Calculated properties

With r2SCAN on r2SCAN+rVV10 geometries, we obtain for a surface S atom (bonded to Zn, and to Si of the adsorbate; accepting 2 H bonds from S; 0.2 Å below the adsorbate-free surface's top heavy atom) beside the adsorbed product of the step S-H* + Si2Cl6 → S-Si(SiCl3)Cl2* + HCl (SiCl3 = trichlorosilyl) on cubic (zinc-blende) ZnS(110) with a 1:1 H2S:top-layer Zn ratio, one third of the H2S split to SH + H (at a coverage of 0.82/nm²) (remark: the surface is metastable, as it has a lower form; the product may have lower forms) a Bader charge of S (ground state) of -1.20 e and a Bader charge of S (with the core hole, counting its charge) of -0.72 e.